DFT results

We ran HISS on TlY3 in #221 and found that its V/N is 29 Å3/atom.
When Al5Zn in #51 is calculated with PBEsol, the V/N is 16 Å3/atom.
We ran SevenNet-0 (machine-learned potential) on Ca4N2Se in #63 (at 20 GPa) and found that its V/N is 16 Å3/atom.
We ran r2SCAN on BaPb3 in #166 and found that its V/N is 34 Å3/atom.